| Formula | System | Functional | Remark | Segregation energy from a substitutional site in bulk W (negative if bound) [eV] |
|---|---|---|---|---|
| bcc W Σ13 (510)[001] symmetric tilt grain boundary containing Si | best interstitial site found, one segregated atom per 0.77 nm² of boundary plane | r2SCAN | this method missed its lab check | -2.09 |